Computed values

| Formula | Symmetry | System | Functional | Remark | Shortest distance from Ga to its first shell of neighbours [Å] |
|---|---|---|---|---|---|
| InGaS₂ | - | two-dimensional structure, +1% uniaxial strain along the shortest lattice vector, other dimensions fixed | PBE | doubtful | 2.336 |
| In₃Ga₂P₂As₃ | #160 | under biaxial strain of +1% in the (0001) plane, other dimensions fixed | r2SCAN | doubtful: a control may not isolate what it is meant to, or may not be quite as described | 2.455 |